Au2Ba2Pd [Cmcm, #63] by DFT-r2SCAN → magnetization M 0.0 μB/atom
ordered Ge0.125Si0.875 [I-42m, #121] by DFT-r2SCAN → magnetization M 0.0 μB/atom